compound  symmetry  case  theory  remark  result
S<sub>3</sub>SeSnSr<sub>2</sub>  Ama2  -  DFT-PBEsol  -  hole conductivity effective mass (directional harmonic mean) 1.752 m_0; arithmetic mean of the Voigt and Reuss shear moduli 14.13 GPa; Hill Young's modulus E<sub>H</sub> 36.88 GPa; VRH Poisson's ratio 0.305; longitudinal sound velocity v<sub>l</sub> (polycrystalline) 3.505 km s⁻¹
CdHg<sub>2</sub>Se<sub>5</sub>Zn<sub>2</sub>  R3m  in the CdHg<sub>2</sub>Zn<sub>2</sub>S<sub>5</sub> lattice  DFT-HSE06  -  calculated electronic band gap 0.96 eV
Li3Zr3PdPt2Ga3  Imm2  -  BLYP  -  ΔH<sub>f</sub> -0.76 eV atom⁻¹
PdTi<sub>5</sub>  Cmmm  -  DFT (LDA)  -  volume 15.5 Å³ per atom
BeHg<sub>2</sub>Se<sub>5</sub>Zn<sub>2</sub>  I-4m2  -  r2SCAN+rVV10  -  electron band mass 0.09 m_0
In3GaSbPAs2  Cm  -  PET-MAD-S 1.6 (machine-learned potential)  without LO-TO splitting  top zone-centre optical mode 308 cm⁻¹
InY<sub>2</sub>Zn  Amm2  -  DFT-PBEsol  -  incompressibility 63 GPa
CdHg<sub>2</sub>Te<sub>4</sub>Zn  Pm  -  DFT-HSE06  -  calculated electronic band gap 0.79 eV